Computed values

We ran PBEsol on B₅N₄Sb (I4̄, No. 82) and found that its εs is 10.1. We ran PBEsol on InGa3P4 (P3m1) (remark: doubtful) and found that its εs is 12.7. We ran PBEsol on InVO₄-V ((001) in-plane biaxial strain of +1.5%) and found that its εs is 32.5. We ran PBEsol on Na3F2Cl (P-3m1) and found that its εs is 6.2. When CsSnF2Br (Cm) (-1.5% uniaxial strain along [010]) is calculated with PBEsol, the εs is 12.9. We ran PBEsol on AgMg₂AlTe₄ (I4̄2m, No. 121) (at a pressure of 1.5 GPa) and found that its εs is 8.9. When RbBa₂TaO₅ (Immm, No. 71) ((010) in-plane biaxial strain of -0.8%) is calculated with r2SCAN+D3(BJ), the εs is 24.1. When unstrained ZnAl2O4 (spinel, Fd-3m) is measured, the static permittivity is 8.5 (ceramic, at microwave frequency). We ran r2SCAN+D3(BJ) on ZnAl₂O₄ spinel (-1.5% uniaxial strain parallel to [111]) and found that its εs is 8.3.